Computed values

According to M06-HF, YbCs2Cl4 in I4/mmm (P = 3 GPa) (remark: 4f levels left out) has a calculated band gap Eg of 11.1 eV.
According to PBEsol, InAuS4 in C2/m has a ⟨dNN⟩ (S site, 6-fold coordination) of 2.820 angstrom.
At the r²SCAN level, ordered Mg0.8Zn0.2O in I4/mmm (+2.4% equibiaxial strain in (001), other strain components zero) shows a mean NN distance of 2.099 angstrom, a shortest O nearest-neighbour distance of 2.091 angstrom and a maximum first-shell O–neighbour separation r_max of 2.158 angstrom.
According to AM05, ordered Sr0.25Ca0.75Sb2 in Cm has a N(E) within ~0.4 eV of EF of 0.323 states/eV per atom.
According to LDA, ordered Ga0.2Al0.8P0.2As0.8 in Imm2 (remark: doubtful) has an electron effective mass of 0.36 m0.
At the PBEsol level, AlIn5P6 in R3 shows an elastic constant C13 of 38.23 GPa, an elastic constant C33 of 136.9 GPa, an elastic constant C44 of 27.71 GPa, a ν_VRH of 0.293, an empirical-model Hv of 5.058 GPa and a longitudinal sound velocity vl (polycrystalline) of 5.064 km/s.
According to PBEsol, LuBr2I in Cmcm has an E_f of -1.8 eV/atom.
According to PBEsol, HgNa2Br2I2 in P1 has a min. optical phonon freq. at Γ (imag. as negative) of 25.18 cm^-1, a relative permittivity εr (electronic contribution, averaged over directions) of 3.397 and a static refractive index n(0) averaged over directions of 1.843.
According to PBEsol, KPtF6 in R-3 has an incompressibility of 15 GPa.
At the PBEsol level, ScRh2Si2 in I4/mmm (on the lattice of ScCu2Si2) shows a N(E) within ~0.2 eV of EF of 0.406 states/eV per atom, a direction-averaged ωp of 4.789 eV, an ωp (basal plane) of 3.981 eV, an unscreened plasma frequency along c of 6.091 eV, a direction-averaged resistivity scaling figure of merit (ρ0λ) of 13.45 10⁻¹⁶ Ω m² and an in-plane ρλ product of 18.06 10⁻¹⁶ Ω m².
At the PBEsol level, CoNiCuSn in Pmmm shows a N(E) within ~0.4 eV of EF of 0.871 states/eV per atom, a largest normal-mode wavenumber at the simulation cell's Brillouin-zone center of 276.1 cm^-1 and an enthalpy of mixing ΔH_mix from the P4/mmm end members Ni2CuSn and Co2CuSn of -14.61 meV/atom.
At the HSE06 level, BiIn4 in P-3m1 (+1.6% axial strain along [1-100] at fixed cross-section) shows a calculated band gap Eg of 0.0 eV.
At the optB88-vdW level, TiAg2 in P6/mmm (remark: doubtful: it includes the strain energy of another functional's geometry) shows a total-energy difference E − E_P4/nmm of 133.6 meV/atom.
At the PBEsol level, LaRuSi3 in I4mm shows a min. optical phonon freq. at Γ (imag. as negative) of 138.6 cm^-1.
At the r2SCAN+D3(BJ)-ATM level, β-indium monoselenide (+2% axial strain along [1-100] at fixed cross-section) shows an energy relative to the unstrained structure of 2.511 meV/atom and a uniaxial stress σ (positive in tension) of 1.333 GPa.
According to LDA, AuPtLaZn in R3m has a calculated band gap Eg of 0.0 eV.
At the vdW-DF3-opt1 level, SnZrHfS6 in Cm shows an electron effective mass of 0.58 m0.
At the PBEsol level, Cd3PBr2Cl in Pm shows a direction-averaged hole mass mh (harmonic mean) of 0.318 m0, a shear modulus (VRH average) of 6.59 GPa, a Hill Young's modulus EH of 17.45 GPa, a ν_VRH of 0.323 and a longitudinal sound velocity vl (polycrystalline) of 2.464 km/s.
According to PBEsol, HfSi2GeO8 in Immm has an incompressibility of 251 GPa.
According to r²SCAN, Ag2NiGd3 in P4/mmm has a min. optical phonon freq. at Γ (imag. as negative) of 39.53 cm^-1.
At the LDA level, MoHfP in P-62m shows a N(E) within ~0.2 eV of EF of 0.388 states/eV per atom.
At the LAK level, IrRh2V in P4/mmm shows a volume of 14 Å³/atom.
According to HSE06, ordered LaHf0.5Zr0.5Ge in Immm has a volume of 25 Å³/atom.
According to PBEsol, ordered Ga0.6Al0.4P0.6As0.4 in Imm2 has a volume of 21 Å³/atom.
According to EV93, ordered K1.5Rb0.5PdH2 in Amm2 has an electron effective mass of 0.37 m0.
At the PBEsol level, CdBaOS in P63mc shows an elastic constant C33 of 64.14 GPa, an elastic constant C44 of 24.23 GPa, a ν_VRH of 0.328, a longitudinal sound velocity vl (polycrystalline) of 4.011 km/s, a vt (polycrystal) of 2.028 km/s and a Debye temperature (elastic) of 237.5 K.
At the PET-OMat-S (machine-learned potential) level, ordered GaAs0.25Sb0.75 in P3m1 shows a min. optical phonon freq. at Γ (imag. as negative) of 35.98 cm^-1.
At the PBEsol level, YCsSeTe in R3m shows an electron effective mass of 0.48 m0.
At the PBEsol level, AlAgGeO4 in I-4 shows a static k value of 7.
According to LDA, 2H-silicon has a calculated direct band gap of 0.979 eV. As measured, Si (Fd-3m) has a smallest direct gap of 3.48 eV.
At the r²SCAN level, SrBa2O3 in Immm (uniaxially strained by +3% along [010]) shows a min. optical phonon freq. at Γ (imag. as negative) of -65.79 cm^-1, a relative permittivity εr (electronic contribution, averaged over directions) of 3.778 and a static refractive index n(0) averaged over directions of 1.944.
At the PBEsol level, TaTl2KO4 in Cm shows a min. optical phonon freq. at Γ (imag. as negative) of 22.46 cm^-1.